{"compound": "CdGeO2", "space_group": "Cm, no. 8", "method": "rev-vdW-DF2", "remark": "doubtful: it relaxed to a cell whose proportions differ from the given one's by over 8%", "formation energy [eV per atom]": -1.20}
{"compound": "CaMgV4O10", "space_group": "Amm2, no. 38", "method": "r²SCAN", "formation energy [eV per atom]": -2.77}
{"compound": "AuCu4", "space_group": "I4/mmm, no. 139", "method": "vdW-DF-C09", "remark": "doubtful: it includes the strain energy of another functional's geometry", "formation energy [eV per atom]": 0.02}
{"compound": "PbMoSe3Te", "space_group": "Pm", "method": "HSE", "remark": "doubtful: it includes the strain energy of another functional's geometry", "formation energy [eV per atom]": -0.13}
{"compound": "MgCdZn4O6", "space_group": "P3m1, no. 156", "method": "SevenNet-l3i5 (machine-learned potential)", "formation energy [eV per atom]": -1.53}
{"compound": "Zr3Ti2Si3", "space_group": "Cmcm, no. 63", "method": "r²SCAN", "formation energy [eV per atom]": -0.80}
{"compound": "TlRhCrO6", "space_group": "P312, no. 149", "method": "r²SCAN", "remark": "doubtful", "formation energy [eV per atom]": -1.20}
{"compound": "HgBe3S3Se", "space_group": "Pmm2", "method": "DFT-LDA", "formation energy [eV per atom]": -0.83}
{"compound": "In2Al2SeS3", "space_group": "C2/m, no. 12", "system": "C2/m configuration, 60% heteroatomic pairs", "method": "MACE-MPA-0 (machine-learned potential)", "formation energy [eV per atom]": -0.76}
{"compound": "Mg5Pd4Co", "space_group": "P4/mmm", "method": "TPSS", "remark": "doubtful: it includes the strain energy of another functional's geometry", "formation energy [eV per atom]": -0.48}
{"compound": "LaAs2", "space_group": "Cmmm, no. 65", "method": "RPA@r2SCAN", "remark": "doubtful: it includes the strain energy of another functional's geometry", "formation energy [eV per atom]": -1.02}
{"compound": "RhPd3", "space_group": "Pmmn", "method": "MS-B86bl", "remark": "doubtful: it includes the strain energy of another functional's geometry", "formation energy [eV per atom]": 0.13}
{"compound": "Sr2Rh4NiSb3", "space_group": "P-4m2, no. 115", "method": "GGA-PBEsol", "formation energy [eV per atom]": -0.57}
{"compound": "PdLi6", "space_group": "R-3m", "method": "PET-OMat-S (machine-learned potential)", "formation energy [eV per atom]": -0.17}
{"compound": "Zr2CoNi", "space_group": "Amm2, no. 38", "method": "LAK", "remark": "doubtful: it includes the strain energy of another functional's geometry", "formation energy [eV per atom]": -0.18}
{"compound": "Mo3NbC2N2", "space_group": "R-3m, no. 166", "method": "GGA-PBEsol", "formation energy [eV per atom]": -0.29}
{"compound": "Ni3AuSn3", "space_group": "Cm, no. 8", "method": "optPBE-vdW", "remark": "doubtful: it includes the strain energy of another functional's geometry", "formation energy [eV per atom]": -0.11}
{"compound": "Ta2WMoCo8", "space_group": "P3m1, no. 156", "method": "SevenNet-l3i5 (machine-learned potential)", "formation energy [eV per atom]": -0.15}
{"compound": "W6PtRh", "space_group": "P4/mmm, no. 123", "method": "GGA-PBEsol", "formation energy [eV per atom]": 0.05}
{"compound": "NbSi6C3Ge4", "space_group": "R3m, no. 160", "method": "r²SCAN", "formation energy [eV per atom]": 0.30}
{"compound": "Au12Bi3Sb", "space_group": "Fmm2, no. 42", "method": "SevenNet-l3i5 (machine-learned potential)", "remark": "doubtful: it relaxed to a cell whose proportions differ from the given one's by over 8%", "formation energy [eV per atom]": 0.01}
{"compound": "Na3PSe4", "space_group": "Pmn21", "method": "r²SCAN", "formation energy [eV per atom]": -0.84}
{"compound": "ZrTeSe", "space_group": "P-3m1, no. 164", "method": "rVV10", "formation energy [eV per atom]": -1.07}
{"compound": "Sc2Ir2Al", "space_group": "Immm", "method": "r²SCAN", "formation energy [eV per atom]": -1.04}
{"compound": "B7N2P2As3", "space_group": "Cm, no. 8", "method": "N12", "remark": "doubtful: it includes the strain energy of another functional's geometry", "formation energy [eV per atom]": -0.10}
{"compound": "Mn2FeSn3", "space_group": "Cmmm, no. 65", "method": "PET-OMat-S (machine-learned potential)", "formation energy [eV per atom]": -0.03}
{"compound": "Cs2RbTaS2Se2", "space_group": "Cmm2, no. 35", "method": "r²SCAN", "formation energy [eV per atom]": -1.43}
{"compound": "Cu2AlGaSe4", "space_group": "I-4, no. 82", "method": "HSE", "formation energy [eV per atom]": -0.73}
{"compound": "Cd2HgO3", "space_group": "Imm2, no. 44", "method": "GGA-PBEsol", "formation energy [eV per atom]": -0.75}
{"compound": "Pd6In", "space_group": "R-3, no. 148", "method": "MACE-MPA-0 (machine-learned potential)", "formation energy [eV per atom]": -0.16}
{"compound": "CdAl2O4", "space_group": "Imma, no. 74", "experiment": "CdAl2O4 (cubic): formation enthalpy -1916.9 kJ/mol (298 K)", "method": "r²SCAN", "formation energy [eV per atom]": -2.51}
{"compound": "TiMo4", "space_group": "C2/m", "method": "MACE-MPA-0 (machine-learned potential)", "formation energy [eV per atom]": -0.11}